Calculated properties

We ran LDA on Ti$_{2}$N$_{2}$O (Cmc2$_{1}$) (remark: doubtful: it includes the strain energy of another functional's geometry) and found that its formation energy is -2.0 eV per atom.
We ran rVV10 on C$_{3}$S$_{8}$ (P-1) and found that its formation energy is 0.1 eV per atom.
When TiMo5Ir2 (P-4m2) is calculated with MACE-MPA-0 (machine-learned potential), the formation energy is -0.2 eV per atom.
When Au$_{2}$BaSiS$_{3}$Se (C2) (C2 order with 50% unlike pairs) is calculated with PBEsol, the formation energy is -0.8 eV per atom.
When IrFe$_{4}$Ti (F-43m) is calculated with r²SCAN (remark: doubtful), the formation energy is -0.2 eV per atom.
When W$_{3}$NbS$_{3}$Se$_{5}$ (P3m1) is calculated with r²SCAN+D3(BJ), the formation energy is -0.8 eV per atom.
We ran PET-OMat-S (machine-learned potential) on SnPdU (P6$_{3}$/mmc) and found that its formation energy is -0.4 eV per atom.
We ran PBEsol on CeTeF (P6$_{3}$/mmc) and found that its formation energy is -2.5 eV per atom.